Computed values

## shorted metal-ferroelectric-metal structure of Pca2_1 Hf₀.₅Zr₀.₅O₂(001) with O-terminated IrO₂(100) as top and bottom electrodes, 8 cation planes thick, ordered alloy, rutile IrO2 strained to fit the film, abrupt single-domain model, polarization counted from cubic fluorite, with 1/2 O added and 1/2 H added for each outermost cation at its top interface, polarized toward the top interface, at the interface that the polarization points away from
r2SCAN+rVV10 results
remark: not checked against measurements; the film reconstructed here
areal density of contacts from the film's O to the electrode's Ir: 7.6 per nm²
shortest length of contacts from the film's O to the electrode's Ir: 1.85 Å
mean length of contacts from the film's O to the electrode's Ir: 1.92 Å
areal density of contacts from the film's Zr to the electrode's O: 5.0 per nm²
shortest length of contacts from the film's Zr to the electrode's O: 2.19 Å
mean length of contacts from the film's Zr to the electrode's O: 2.40 Å